Simulation summary

Q: What does HSE06 give for a La_{Hf}-La_{Hf} pair in hafnium silicate (HfSiO4) (I41/amd) (charge -1, spin 1/2, about C2h symmetry, nucleus: La with 8 O at 2.27 to 2.50 Å, part of the defect, 2.33 Å from the atom with the most spin, mean of 2 alike) (remark: the isotropic part lacks core polarization)?
A: The ¹³⁹La isotropic hyperfine coupling constant is -32.6 MHz and the anisotropic ¹³⁹La hyperfine coupling constant b (A∥ = a + 2b) is 55.0 MHz.

Q: What does HSE06 give for Mn_{La} in hexagonal lanthanum oxide (P-3m1) (charge +1, spin 3/2, about Cs symmetry, nucleus: La with 7 O at 2.35 to 2.71 Å, 4.02 Å from the atom with the most spin, mean of 2 alike) (remark: hardly checked against measurements for such a metal; this charge is never the stable one; the isotropic part lacks core polarization)?
A: The ¹³⁹La isotropic hyperfine coupling constant is 6.70 MHz and the anisotropic ¹³⁹La hyperfine coupling constant b (A∥ = a + 2b) is 0.79 MHz.

Task: estimate the PBEsol on HSE06 geometries result for a La_{Zr}-Vac_{O} pair in monoclinic zirconia (charge +2, spin 1/2, on the O site with 3 Zr at a mean 2.09 Å, about C1 symmetry, nucleus: La with 7 O at 2.24 to 3.00 Å, part of the defect, 3.29 Å from the atom with the most spin) (remark: the isotropic part lacks core polarization).
Answer: ¹³⁹La isotropic hyperfine coupling constant -6.64 MHz and anisotropic ¹³⁹La hyperfine coupling constant b (A∥ = a + 2b) 1.62 MHz

Task: estimate the PBEsol on HSE06 geometries result for a La_{Hf}-Li_{i} pair in monoclinic hafnium oxide (P21/c) (charge +1, spin 1/2, about C1 symmetry, nucleus: La with 7 O at 2.23 to 2.47 Å, part of the defect, 4.44 Å from the atom with the most spin) (remark: the isotropic part lacks core polarization).
Answer: ¹³⁹La isotropic hyperfine coupling constant 53.4 MHz and anisotropic ¹³⁹La hyperfine coupling constant b (A∥ = a + 2b) 26.7 MHz